Computed values

NaCrSe₂ (R3̄m, No. 166), under uniaxial strain of +1.5% in the [11̄00] direction; WC; computed bandgap: 0.75 eV